{"compound": "amorphous HfO2 with 6.7×10¹⁴ OH/cm²", "system": "reaction O-H* + HfCl4 → O-HfCl3* + HCl at a full inhibitor layer of methanesulfonic acid (bound by MeSO3H + OH* → CH3SO3* + H2O; 4.2 per nm²), less one molecule per cell,, cell footprint 1.19 nm²", "method": "r²SCAN+rVV10", "remark": "one patch of a glass that a learned potential made; the reference layer relaxed to a lower form", "Bader charge of the reacting Hf atom at the transition state [e]": 2.54, "Bader charge of the reacting Cl atom at the transition state [e]": -0.39}
{"compound": "isolated Al adatom on cubic L1_2 Al3Zr(100) with mixed Al/Zr termination", "system": "bulk-truncated surface, most stable termination", "method": "PBEsol + transition-state theory with r²SCAN vibrations", "remark": "the same calculation in r2SCAN missed its lab check on pure metals' adatoms", "log10 of the defect's own diffusion coefficient in cm²/s at 300 °C": -5.6, "log10 of the surface mass-transport diffusivity δD in cm³/s at 100 °C (stoichiometric crystal)": -28.4, "log10 of the surface mass-transport diffusivity δD in cm³/s at 300 °C (stoichiometric crystal)": -21.7, "log10 of the surface mass-transport diffusivity δD in cm³/s at 400 °C (stoichiometric crystal)": -19.8}
{"compound": "amorphous SiBCN with 8% H (modelled as Si28B24N54C8H10)", "system": "one CH4 molecule", "method": "r²SCAN+rVV10", "remark": "not checked against measurements; the glass is a bond-switching model; for the intact gas, which may also react with the glass; in some cells counted from a lower form of the glass", "barrier to diffusion (highest point of the easiest path through the glass, relative to the lowest site, median over 5 cells) [eV]": 2.30, "barrier to diffusion with zero-point energy (highest point of the easiest path through the glass, relative to the lowest site, median over 5 cells) [eV]": 2.40}
{"compound": "clean TiN(100)", "system": "surface Ti atom (bonded to 5 N, and to O of the adsorbate; 0.3 Å above the adsorbate-free surface's top heavy atom; one of 3 alike) beside the adsorbed product of the step RuO4 → RuO3* + O*, adsorption density 0.86 nm⁻²", "method": "r²SCAN ΔSCF on r²SCAN+rVV10 geometries", "remark": "its lab check passed, but had no case like this; may be in another magnetic state; the product may have lower forms", "initial-state part of the Ti 2p3/2 shift (relative to the substrate's own line) [eV]": 0.23}
{"compound": "HfCoAs", "space_group": "Pnma", "system": "r2SCAN structure, axes b < a < c", "method": "r²SCAN + spin-orbit coupling + Boltzmann transport with a constant mean free path", "remark": "the same calculation in r2SCAN missed its lab check; its Fermi surface is small, so slight doping could change this greatly", "apparent carrier density from the size of the mean Hall coefficient at 295 K [×10²² cm⁻³]": 0.221, "Hall mobility at 295 K per nm of mean free path [cm²/(V s)]": 1.42}
{"compound": "amorphous SiO2 with 4.1 OH per nm²", "system": "reaction OH* + FC6H4NH2 → C6H5FN* + H2O, 1.45 nm² cell, gas at 10 Pa", "method": "transition-state theory on r²SCAN+rVV10", "remark": "not checked against measurements; one patch of a glass that a learned potential made; the slab has a lower form", "Arrhenius activation energy of desorption of the gaseous product (250 °C) [eV]": 0.41, "log10 of the prefactor of desorption of the gaseous product in s⁻¹ (250 °C)": 15.9, "log10 of the rate constant of desorption of the gaseous product in s⁻¹ (250 °C)": 12.0}
{"compound": "1,2,4-triazole adsorbed on amorphous Si3N4 with 4.3 NH2 and 4.3 NH per nm²", "system": "not dissociated, surface concentration 0.86E14 cm-2", "method": "r²SCAN+rVV10", "remark": "one small patch, and a learned potential made the glass; the surface is metastable, as it has a lower form", "shortest hydrogen bond (N-H···N, from the adsorbate's H to the acceptor) [Å]": 1.88, "largest change in N-H bond length on adsorption [Å]": 0.033, "largest change in C-N bond length on adsorption [Å]": -0.012, "largest change in C-H bond length on adsorption [Å]": -0.003}
{"compound": "gaseous WBr⁻", "system": "quintet, anion of: tungsten monobromide", "method": "r²SCAN-D4//ωB97X-D3(BJ)", "remark": "a ground state's spin is unsure", "electronic energy of the septet relative to the quintet [eV]": -0.07}
{"compound": "3C-SiC (F-43m) with Te on 3.12% of the Si sites (1.5×10²¹ cm⁻³)", "system": "periodic array of neutral dopants, at the undoped r2SCAN lattice, site symmetry -43m, no spin-orbit coupling", "method": "HSE06 on r²SCAN geometries", "remark": "this method missed its lab check; another form is close in energy, and other methods may prefer it", "theoretical change in the band gap on doping (between the host-like band edges) [eV]": -0.171}
{"compound": "PF3 on Ir(111)", "system": "1.03 nm² of surface per periodic cell", "method": "optB88-vdW//rev-vdW-DF2", "mean adsorption energy per adsorbate (negative if bound) (6.8 per nm²) [eV]": -1.25}
{"compound": "complex of Mo(CH3)I3 with Al(CH3)2I formed when MoI4 and Al(CH3)3 exchange ligands in the gas phase", "system": "triplet state", "method": "PBE0-D3(BJ)//ωB97X-D3(BJ)", "remark": "not checked against measurements", "enthalpy at 298 K relative to the separated reactants [kJ/mol]": -105.8}
{"compound": "gaseous Sn(SiH3)3", "system": "name: tris(silyl)tin", "method": "binary-encounter-Bethe (BEB) theory on Hartree-Fock orbitals with an ωB97M-V threshold", "remark": "not checked against measurements", "peak total electron-impact ionization cross section [Å²]": 17.8, "electron energy at the peak of the ionization cross section [eV]": 56}
{"compound": "5-layer stack of GaS in AbbA BccB CaaC AbbA BccB stacking", "system": "registry given bottom first, anions in caps", "method": "LDA", "remark": "not checked against measurements", "mean electrostatic potential at layer 2's atoms minus layer 1's (from the bottom) [mV]": -17.5, "mean electrostatic potential at layer 3's atoms minus layer 2's (from the bottom) [mV]": -22.8, "mean electrostatic potential at layer 4's atoms minus layer 3's (from the bottom) [mV]": -23.3, "mean electrostatic potential at layer 5's atoms minus layer 4's (from the bottom) [mV]": -28.5}
{"compound": "Ga-substituted Al0.67Sc0.33N in the zinc blende structure, with a Ga cation site fraction of 8.33%", "system": "cell and ions relaxed to zero stress, single Al28Sc16Ga4N48 SQS cell", "method": "r²SCAN+rVV10", "remark": "not checked against measurements", "energy relative to the wurtzite phase [meV per formula unit]": 96.3}
{"compound": "the gas-phase reaction GeMe3(NHEt) → GeHMe3 + HN=CHMe", "method": "CCSD(T)//PBE0-D3(BJ)", "remark": "not checked against measurements", "activation enthalpy at 298 K (one step) [kJ/mol]": 308.0}
{"compound": "free pair of neutral hydrogen and arsenic atoms", "system": "lowest state found, E(AB) − E(A) − E(B)", "method": "scalar-relativistic r²SCAN", "remark": "not checked against measurements", "interaction energy (0.05 Å apart) [eV]": 6442.9, "interaction energy (0.07 Å apart) [eV]": 4043.1, "interaction energy (0.1 Å apart) [eV]": 2376.3, "interaction energy (0.125 Å apart) [eV]": 1662.7, "interaction energy (0.15 Å apart) [eV]": 1215.4, "interaction energy (0.2 Å apart) [eV]": 699.5}